Relaxed structures from a DFT study of the gas-phase ligand exchange Rh(Me-amd)(CO)2 + Si2H6 → RhH(CO)2 + CH3NC(CH3)N(CH3)SiH2SiH3; Me-amd: N,N'-dimethylacetamidinate

They can include metastable forms and fragments. Learned potentials proposed many of the starting structures.

The products' complex (6 C, 15 H, 2 N, 2 O, 1 Rh and 2 Si atoms, singlet), relaxed in ωB97X-D3(BJ):
28
pbc="F F F"
Rh 0.895 2.178 -0.38
C -2.368 0.494 0.518
H -2.428 1.273 1.29
H -3.23 -0.181 0.651
H -2.454 0.994 -0.461
N -1.106 -0.208 0.661
C -0.71 -1.209 -0.195
C -1.675 -1.689 -1.246
H -1.253 -2.517 -1.828
H -1.924 -0.868 -1.936
H -2.614 -2.024 -0.781
N 0.489 -1.617 0.006
C 1.089 -2.675 -0.781
H 0.565 -3.639 -0.659
H 1.118 -2.435 -1.86
H 2.127 -2.819 -0.448
C 0.723 3.737 0.732
O 0.593 4.679 1.354
C 0.815 1.013 -1.902
O 0.735 0.359 -2.83
Si 2.297 0.817 1.088
H 2.578 1.925 -0.068
H 3.131 -0.303 0.594
H 3.032 1.468 2.211
Si 0.168 0.192 1.811
H -0.535 2.647 -0.905
H 0.375 -0.914 2.785
H -0.431 1.322 2.581
